When K3TlCr2O8 [P-3m1] is calculated with DFT-r2SCAN, the 3d-projected electron count per Cr site in the occupied bands is 3.9, the occupied Cr 3d band centre relative to the VBM is -3.85 eV, the 2p-projected electron count per O site in the occupied bands is 4.8 and the occupied O 2p band centre relative to the VBM is -2.28 eV.
When tetragonal CaLaRh₄Ge₄ [P4/mmm, #123] is calculated with DFT-r2SCAN, the minimum rhodium–germanium bond distance d_min is 2.44 Å, the minimum calcium–germanium bond distance d_min is 3.22 Å and the minimum lanthanum–germanium bond distance d_min is 3.26 Å.
When monoclinic AgZnGaTe₃ [Cm, #8] is calculated with r2SCAN+rVV10, the electron effective mass along b is 0.085 m₀, the electron effective mass in a direction tilted 22 degrees from the c axis is 0.12 m₀ and the electron effective mass at 22° from the normal to the bc plane is 0.15 m₀.
When orthorhombic Tl₄PbI₆ [Pbam, #55] is calculated with r2SCAN+rVV10, the density-of-states mass of conduction electrons is 0.41 m₀, the effective density of states at the conduction band edge at 300 K is 6.5e+18 cm⁻³, the energy difference between the first and second conduction bands is 0.00 eV, the effective mass of holes is 0.86 m₀, the effective hole mass for density of states calculations is 1.5 m₀ and the VB effective density of states at 300 K is 4.5e+19 cm⁻³.
We ran DFT-r2SCAN on tetragonal SrCuAuSn₂ [I4̄m2, #119] and found that its average Bader volume of Sr is 20.4 Å^3, its average Bader volume of Cu is 18.4 Å^3, its average Bader volume of Au is 27.2 Å^3 and its average Bader volume of Sn is 27.2 Å^3.
When orthorhombic Ba₃CaH₇ [Cmcm, #63] is calculated with DFT-r2SCAN, the calculated band gap is 0.00 eV.
We ran r2SCAN+rVV10 on triclinic C₆H₂₀BGaO [P1̄, #2] and found that its m*h (25° off [11̄0]) is 14 m₀, its m*h (11° off [111]) is 16 m₀ and its m*h (13° off [101̄]) is 44 m₀.
When tetragonal HfZr₁₂Al₃ [P4/mmm, #123] is calculated with DFT-r2SCAN, the elastic stiffness C11 is 133 GPa, the elastic stiffness C12 is 75.7 GPa, the elastic stiffness C13 is 79.5 GPa, the elastic stiffness C33 is 144 GPa, the elastic stiffness C44 is 67.3 GPa and the elastic stiffness C66 is 73.4 GPa.
When orthorhombic ScWCr [Imma, #74] is calculated with DFT-r2SCAN, the calculated band gap in the presence of spin-orbit coupling is 0.00 eV.
We ran DFT-HSE06 on monoclinic CaPb₂SnSe₄ [P2/m, #10] and found that its calculated band gap is 0.42 eV.
When orthorhombic CaY₂Te₃ [Immm, #71] is calculated with r2SCAN+rVV10, the formation energy is -1.66 eV atom⁻¹.
When monoclinic NbNi₄Ga [C2/m, #12] is calculated with DFT-r2SCAN, the ε″ (interband, 3 eV) is 23 and the ε″ (interband, 5 eV) is 8.8.